First-principles data

According to r2SCAN+rVV10, Ag (001)/CaMoO4 (001) (scheelite structure) (remark: this method failed a lab check: a work of adhesion's change between two substrates) has a work of separation W_sep of 0.500 J/m2, a work of adhesion Wad (at most 2γ_metal) of 0.504 J/m2 and a Young contact angle θY of 128 degrees.